Q: What does TASK give for double perovskite Ba2CaMoO6?
A: The theoretical excess of the least direct gap over the band gap in TASK is 0.04 eV.

Q: What does r²SCAN give for DyPdCu4 in F-43m?
A: The density is 10.15 g/cm³, the energy above competing phases is -30 meV/atom and the states at Fermi level is 0.62 per eV per atom.